[DFT-r2SCAN] Ru2Hf3 [I4/mmm, #139]: volumetric mass density = 13.80 g/cm^3, energy relative to competing phases = 27 meV per atom, cohesive energy = 7.00 eV atom⁻¹, DOS at the Fermi level = 0.44 per eV per atom
[r2SCAN+U] FeLa3O6 [Cmc21, #36]: volumetric mass density = 5.94 g/cm^3, energy relative to competing phases = 10 meV per atom
[r2SCANh] pyrochlore Zr2Sm2O7: volumetric mass density = 6.63 g/cm^3, energy relative to competing phases = -4 meV per atom; vs measured: density = 6490 kg/m³
[r2SCAN+rVV10] Na2ZnSiO4 [Pc]: volumetric mass density = 3.43 g/cm^3, energy relative to competing phases = -18 meV per atom, cohesive energy = 4.88 eV atom⁻¹; vs measured: density = 3.4 g/cm³ (single crystal)
[DFT-HSE06] La2SiP [Cmcm, #63]: volumetric mass density = 5.17 g/cm^3, energy relative to competing phases = 4 meV per atom
[DFT-r2SCAN] SnCaGeO5 [C2/c, #15]: volumetric mass density = 5.03 g/cm^3, energy relative to competing phases = -16 meV per atom, cohesive energy = 5.23 eV atom⁻¹
[r2SCAN+rVV10] Zr3C2 [R-3m, #166]: volumetric mass density = 6.34 g/cm^3, energy relative to competing phases = 32 meV per atom, cohesive energy = 7.54 eV atom⁻¹, DOS at the Fermi level = 0.43 per eV per atom
[DFT-r2SCAN] Pd6La2Sb [C2/m, #12]: volumetric mass density = 9.55 g/cm^3, energy relative to competing phases = 55 meV per atom, cohesive energy = 4.70 eV atom⁻¹, DOS at the Fermi level = 0.75 per eV per atom
[DFT-r2SCAN] Ga2AlN3 [Cmc21]: volumetric mass density = 5.22 g/cm^3, energy relative to competing phases = 1 meV per atom, cohesive energy = 4.92 eV atom⁻¹
[DFT-r2SCAN] PtLuSi2 [Cmcm, #63]: volumetric mass density = 10.20 g/cm^3, energy relative to competing phases = 22 meV per atom, DOS at the Fermi level = 0.29 per eV per atom
[r2SCAN+U] FeAs2O6 [P-31m, #162]: volumetric mass density = 5.47 g/cm^3, energy relative to competing phases = -22 meV per atom
[DFT-r2SCAN] Zr3ZnN [Cmcm]: volumetric mass density = 6.85 g/cm^3, energy relative to competing phases = -55 meV per atom, cohesive energy = 5.68 eV atom⁻¹, DOS at the Fermi level = 0.67 per eV per atom